Calculated properties

compound  space group  theory  density of states within about 0.4 eV of the Fermi level [states/eV per atom]
V2CrMn  P4/mmm  HSE06  0.481